{"formula": "Cd1 Hg3 Se4", "sg": "No. 31", "case": "(110)-oriented surface, top layer HgSe, then HgSe, HgSe and CdSe", "xc": "r2SCAN+rVV10", "surface energy [J/m2]": 0.27}
{"formula": "PdSO4", "sg": "C2/c", "case": "Cl on O's site, site 8f at 0.01 0.22 0.09", "xc": "r2SCAN with HSE06 band edges", "unpaired electrons (charge +1)": 0.00, "unpaired electrons (charge 0)": 1, "unpaired electrons (charge -1)": 0.00}
{"formula": "In2Te5(II)", "sg": "C2/c", "case": "(001) surface, ending in Te over Te and In", "xc": "r2SCAN+rVV10", "surface energy [J/m2]": 0.16}
{"formula": "C1 N4 Ti5", "sg": "No. 71", "xc": "r²SCAN", "nearest neighbours (Ti–N) [Å]": 2.11, "nearest neighbours (Ti–C) [Å]": 2.12}